DFT results

r2SCAN run on Ga₃Ni₂Ca₂(100) slab (space group C2/m), slab thickness = 4.5 Å finished: surface energy = 0.95 J/m2
PBEsol run on Pd₂Sr₂Ba(110) slab (space group Cmc2₁), slab thickness = 13.2 Å finished: density of states within about 0.2 eV of the Fermi level = 0.505 states/eV per atom
HSE06 run on Zn₄Ni₂ScY₅ (space group C2/m) finished: volume = 21.0 Å³/atom
v2-sregTM run on NbNi2Si2 (space group I4/mmm) finished: density of states within about 0.4 eV of the Fermi level = 0.568 states/eV per atom